{"formula": "SiMe4 adsorbed on W(110), with half a layer of O in threefold hollows (2×1)", "case": "non-dissociative adsorption, θ = 0.88 nm⁻²", "xc": "r2SCAN+rVV10", "remark": "not checked against measurements", "adsorption energy (negative if bound) [eV]": -0.50}
{"formula": "ZnGaInO4", "sg": "P2/m", "case": "S_O center, cation-ordered model, O sublattice site surrounded by 2 Ga + 2 Zn at 1.99 Å on average, spin moment 1 μB at charge +3 and 0 μB at charge +2, higher-energy local minimum at charge +3", "xc": "r²SCAN", "remark": "one charge is never the lowest (negative U); an unsure charge correction; one charge would lose its carrier to a band; such values missed their lab check", "effective phonon energy (charge +3, along the +3/+2 configuration coordinate) [meV]": 15, "relaxation energy (charge +2, from the geometry of charge +3) [eV]": 0.76, "Huang Rhys factor (charge +2, from the geometry of charge +3)": 31, "effective phonon energy (charge +2, along the +3/+2 configuration coordinate) [meV]": 18, "emission width at 0 K (electron capture at charge +3) [eV]": 0.39}
{"formula": "clean Ge(100)-p(2×2) with buckled dimers", "case": "reaction SiH4 → SiH3* + H*, 1.28 nm² supercell, gas pressure 10 Pa", "xc": "transition-state theory on HSE06-D3(BJ)//r2SCAN+rVV10", "remark": "r2SCAN+rVV10 missed its lab check on sticking probabilities; a lower path may exist", "Arrhenius activation energy of the reaction from the adsorbed state (250 °C) [eV]": 0.63, "log10 of the rate constant of the reaction from the adsorbed state in s⁻¹ (250 °C)": 6.1, "log10 of the reverse rate constant in s⁻¹ (250 °C)": -4.5, "log10 of the forward rate per site in s⁻¹, ignoring the reverse reaction (250 °C)": 0.1}
{"formula": "wurtzite GaN", "sg": "P63mc", "case": "interstitial Ta", "xc": "r2SCAN with HSE06 band edges", "remark": "a lower state may be missing; spin-orbit coupling matters here, and is left out; less sure for a partly filled d or f shell; an unsure finite-size correction; a charge may not be stable; the host's gap may be too narrow; the guest may have taken a host atom's site", "transition level above valence band (+5/+4) [eV]": 0.62, "transition level below conduction band (+5/+4) [eV]": 2.59, "transition level above valence band (+4/+3) [eV]": 0.78, "transition level below conduction band (+4/+3) [eV]": 2.43}